First-principles data

According to HSE06, copper indium oxide (space group R-3m) (on the lattice of CuTlO2) has a lowest optical phonon at the zone centre (negative if imaginary) of 120.9 cm⁻¹.

At the SOGGA11 level, Ga2PSb (space group C2/m) shows a lowest optical phonon at the zone centre (negative if imaginary) of 85.36 cm⁻¹.